{"compound": "thermal ALD of NiSi on Ni/Si-terminated NiSi(010) (axes b < a < c) from Ni(Me-amd)2, then SiH4, then H2", "system": "doses: 10 Pa for 2 s then 100 Pa for 10 s then 100 Pa for 10 s, with 5 s purges, Me-amd: N,N'-dimethylacetamidinate", "method": "a mean-field microkinetic model on r2SCAN+rVV10//rev-vdW-DF2 (worse than guessing on published processes)", "remark": "this model missed its lab check; growth from the precursor alone may be false; the precursor already loosens a ligand as it lands; the model has no sink for the precursor's carbon, so any that stays limits growth; saturation is unsure, as dense layers rebuild the surface; self-limited growth, off the film's composition, with solid Si3N4 favoured; the amount may depend on the film's assumed reach; not yet steady", "net Ni loading per cycle at T = 200 °C [atoms/nm²]": 13, "net Si loading per cycle at T = 200 °C [atoms/nm²]": 26}
{"compound": "thermal ALD of Ni on Ni(111) from Ni(CH2CHCH2)2, then CH3OH", "system": "doses: 10 Pa for 2 s then 100 Pa for 10 s, with 5 s purges", "method": "a mean-field microkinetic model on optB88-vdW//rev-vdW-DF2 (worse than guessing on published processes)", "remark": "this model missed its lab check; the model has no sink for the precursor's carbon, so any that stays limits growth; unlimited, CVD-like growth from an endless supply of gas, with solid C favoured", "net Ni loading per cycle at T = 200 °C [atoms/nm²]": 0.17, "net Ni loading per cycle at T = 300 °C [atoms/nm²]": 11, "net Ni loading per cycle at T = 400 °C [atoms/nm²]": 75}
{"compound": "NiSi₂ thermal ALD (Ni(CH2CHCH2)Cp/purge/SiH₂I₂/purge) on Si-terminated NiSi₂(111)", "system": "doses: 10 Pa for 2 s then 100 Pa for 10 s, with 5 s purges", "method": "a mean-field microkinetic model on r2SCAN+rVV10//rev-vdW-DF2 (worse than guessing on published processes)", "remark": "this model missed its lab check; growth from the precursor alone may be false; the model has no sink for the precursor's carbon, so any that stays limits growth; some by-products' volatility is assumed; no growth of NiSi2; that may be false, as this functional puts deposition too far uphill; not yet steady", "net Ni loading per cycle at T = 100 °C [atoms/nm²]": 0.00, "net Si loading per cycle at T = 100 °C [atoms/nm²]": 0.00}